First-principles data

formula & theory & result \\
\hline
cubic GaAs(100) with an orthorhombic CaCl$_2$(010) overlayer & r2SCAN+rVV10 & work of separation 0.366 J/m^2; minimum atom–atom distance between film and substrate 2.55 angstrom; interface dipole (ID) 0.555 eV \\
Fm-3m YH2(111) on Pnma NiSi(011) & r2SCAN+rVV10 & work of separation 2.20 J/m^2; minimum atom–atom distance between film and substrate 1.69 angstrom; contact potential V$_c$ -1.94 eV \\